DFT results

According to r2SCAN ΔSCF on r2SCAN+rVV10 geometries, a Ru atom (bonded to H and 5 C, and to O and 3 Ru of the surface) of intact adsorbed (benzene)(1,3-cyclohexadiene)ruthenium on O(2×2)/Ru(0001) surface with hcp-site O at 1/4 ML coverage (adsorption density 0.99 nm⁻²) (remark: its lab check passed, but had no case like this; partly dissociated, with a bond stretched by over 18%; at best metastable, as a reacted form is lower; less sure for a transition metal in a compound) has a Ru 3d5/2 core-level binding energy (CLBE, Fermi-level reference, aligned to one measured peak) of 279.67 eV, a Ru 3d5/2 BE shift from the substrate signal of -0.32 eV, a Ru 3d5/2 core-level shift excluding final-state screening, relative to the same line of the substrate of -0.68 eV and a Ru 3d5/2 final-state shift vs. the substrate line of 0.36 eV.